DFT results

Within r2SCAN+rVV10, against HSE06's band edges, a Si substitutional on P (SiP) in zinc-blende indium(III) phosphide is found to have an acceptor level above the VBM of 0.19 eV and an ionisation energy of the defect's deepest level with respect to the closer band edge of 0.19 eV.

Within HSE06 hybrid DFT, Cu₁₆Zn₇MnSn₈Se₂₄S₈ [P1] is found to have a computed band gap of 0.9 eV.

Within r2SCAN+U, the nickel manganese vanadium oxide NiMnV₄O₁₂ [P1̄] (remark: the magnetic order is undecided) is found to have a net magnetic moment μ of 0.0 μ_B/atom.

Interstitial Mg in Ag2GeO3 [P212121] was studied in the study of a defect (r2SCAN, against HSE06's band edges), where its defect formation energy for a midgap Fermi level, minimized over the allowed atomic chemical potentials equals 1.87 eV and its formation energy of the interstitial with the Fermi level at midgap, referenced to the pure element equals -4.05 eV.

Within r2SCAN+rVV10, SrMg2In2 [I4/mmm] is found to have a shear modulus of 15 GPa and a modulus of elasticity in tension of 41 GPa.

the zirconium tantalum nitride ZrTaN₃ [Pnma] was studied in r2SCAN meta-GGA, where its ρ_calc equals 9.83 g/cm³, its decomposition energy ΔE_d (compound minus competing phases) equals 75 meV/atom, its cohesive energy E_c equals 7.05 eV atom⁻¹ and its N(E_F) equals 0.08 per eV per atom.

Within r2SCAN+rVV10, Cd₃₂AsTe₃₁ [P4̄3m] (non-spin-polarized) is found to have an atomic volume of 34 Å³ per atom.

Within GW (G0W0@r2SCAN), the bismuth scandium telluride BiScTe₃ [R3m] (start: r²SCAN) is found to have a computed band gap of 1.4 eV.